Calculated properties

With r2SCAN+rVV10, we obtain for the reaction AlH3(NMe3) → AlH3* + NMe3* (AlH3(NMe3) = trihydrido(trimethylamine)aluminium) at a full inhibitor layer of butanethiol (bound by BuSH → C4H9S* + ½ H2; 6.1 per nm²) on pristine Cu(111) (A = 1.48 nm² per cell) (remark: not checked against measurements; a higher saddle may lie on the way; an unconfirmed saddle; includes a rearrangement of the surface; other bonds change too; the inhibitors move aside, over an unknown barrier) a TS energy relative to separated reactants of 1.90 eV, a ΔE‡ (from the adsorbed state) of 2.15 eV and a ΔE_TS, inhibited minus uninhibited surface, each at its best site of 3.08 eV.